Compound  Space group  System  Functional  Remark  Result
HfZrTi2Se8  Pm  -  MACE-MPA-0+D3(BJ) (machine-learned potential)  -  isotropic shear modulus μ (Hill approximation) 30.97 GPa; Young's modulus (Voigt–Reuss–Hill average) 81.17 GPa; Poisson's ratio νH in the Hill approximation 0.310; polycrystalline longitudinal elastic wave velocity vl 4.165 km s⁻¹; transverse sound velocity vt of the polycrystalline aggregate 2.183 km s⁻¹; Debye temperature ΘD from the average sound velocity 262.5 K
Co3Fe intermetallic  C2/m  (001) in-plane biaxial strain of +2.4%  WC  -  magnetization M 1.83 μB/atom
SiGe5N8  Pm  [010]–[001] shear strain: +1.5%  DFT-PBEsol  -  average nearest-neighbor distance ⟨dNN⟩ 1.806 angstrom; minimum distance from N to its nearest neighbors 1.739 angstrom; maximum distance from N to its first-shell neighbors 1.872 angstrom
GeSSe  Cc  -  DFT-PBE  -  minimum distance from Se to its nearest neighbors 2.394 angstrom; maximum distance from Se to its first-shell neighbors 2.397 angstrom
Sb2SeTe2  -  sheet, biaxially strained in plane by +2.4%  DFT (LDA)  -  calculated band gap 0.36 eV
Ti3InN4 (titanium indium nitride)  Pm-3m  -  DFT-PBE  doubtful: it includes the strain energy of another functional's geometry  E_f -1.18 eV/atom
TlAuP2 (thallium gold phosphide)  R3m  -  DFT-PBEsol  -  electronic DOS in a window of about ±0.2 eV centered on the Fermi energy 0.605 states/eV per atom; mean Fermi speed 5.959 10⁵ m/s
Ru3NiSi8 (ruthenium nickel silicide)  R-3m  -  PET-OMat-S (machine-learned potential)  -  isotropic shear modulus μ (Hill approximation) 28.43 GPa; Young's modulus (Voigt–Reuss–Hill average) 80.42 GPa; elastic constant C11 180.4 GPa; elastic constant C12 132.4 GPa; elastic constant C13 142.0 GPa; elastic constant C33 239.2 GPa
PbSnCl4 (lead tin chloride)  R-3m  -  rev-vdW-DF2  doubtful  c-axis lattice parameter 33.26 angstrom
NbMoN2 (niobium molybdenum nitride)  Imm2  (001) in-plane biaxial strain of -1.5%  DFT-PBE  -  electronic DOS in a window of about ±0.2 eV centered on the Fermi energy 0.371 states/eV per atom
MgSn3O4 (magnesium tin oxide)  P4mm  pressure: 1 GPa  rev-vdW-DF2  -  effective mass of electrons 0.44 m_0
GeHf2N4  Pm  -  PBEsol0  -  calculated band gap 3.11 eV
MoTe2 (molybdenum telluride)  -  sheet, biaxially strained in plane by -0.5%  DFT-PBEsol  -  elastic strain energy 0.768 meV/atom; mean in-plane stress (σxx + σyy)/2 (negative in compression) -0.573 N/m
InCuO (indium copper oxide)  P4322  pressure: 6 GPa  HSE03  -  calculated band gap 0.00 eV
TiSi3O8  R-3m  R3m order with 12% unlike pairs  DFT-PBE  -  E_rel (reference: R3m ordering, 50% unlike pairs) 17.42 meV/atom
In3GaAlAs5 (indium gallium aluminum arsenide)  R3m  -  DFT (LDA)  -  E_f -0.28 eV/atom